{"compound": "Ag1 Au3", "space_group": "P-6m2, no. 187", "system": "(11-20) slab, 8.6 Å film", "method": "EAM (force field)", "surface formation energy [J m⁻²]": 1.10}
{"compound": "C1 O5 Ti4", "space_group": "C2/m, no. 12", "system": "(100) slab, 12.2 Å film", "method": "LDA+U", "vacuum work function [eV]": 3.50}